DFT results

Ti3Si2Ge4 [C2] / HISS / computed electronic band gap: 0.00 eV
PdTaF6 [C2/m], sheet, 2 layers / rVV10 / computed electronic band gap: 0.00 eV
HfZrSn2O8 (hafnium zirconium tin oxide) [Pm], Vac_O[0] (next to 2 Sn and 1 Zr), supercell of 24 atoms / HSE06@PBE / computed largest eigenvalue gap in the neighborhood of the Fermi level: 2.335 eV / computed highest occupied to lowest unoccupied eigenvalue gap: 2.335 eV
TaTe3 [P21/m] / r2SCAN+D3(BJ) / lattice constant a: 10.71 Å / cell length b: 3.710 Å / cell parameter along the c axis: 11.53 Å / calculated density: 8.515 g/cc / average nearest-neighbor distance: 2.851 Å / interaxial angle β in the conventional cell: 106.4 °
(11-20) Cd4SSe4Zn surface [R3m], 8.4 Å slab / DFT-PBEsol / CBM depth below vacuum: 4.28 eV
Au-In-Bi compound Au4In7Bi [P-43m], Sb_Bi, on 1 of 4 sublattice sites / BEEF-vdW (remark: doubtful) / density of electronic states g(E) within roughly 0.4 eV on either side of the Fermi level: 0.340 states/eV per atom
TiPd2 [I4/mmm], Au substituting for Ti, 11.1% Au / DFT (r2SCAN) / lattice constant a: 3.250 Å / cell parameter along the c axis: 8.668 Å / ⟨d⟩ from the doped site to its 14 NNs: 2.911 Å / relative variation of the volume per atom: 0.265 %
Ni-In compound NiIn2 [Fddd], (010) facet, 11.7 Å slab / hybrid DFT (HSE06) / density of electronic states g(E) within roughly 0.2 eV on either side of the Fermi level: 0.344 states/eV per atom
(110) MnP-type PdSi surface, 8.7 Å slab / rev-vdW-DF2 (remark: doubtful: it includes the strain energy of another functional's geometry) / specific surface energy: 1.62 J/m2
Ga2S3Te2 [C2/m] / DFT (LDA) (remark: doubtful) / hole eff. mass (directional harmonic avg.): 0.174 m₀
Cu9Zn2Ge (copper zinc germanide) [P4/mmm], Al_Zn, on 1 of 8 sublattice sites / PET-OMat-S (machine-learned potential) / substitution energy E_sub: -0.47 eV
(100) Al4AsGaSb4 surface [Imm2], 6.4 Å slab / hybrid DFT (HSE06) / CBM depth below vacuum: 4.73 eV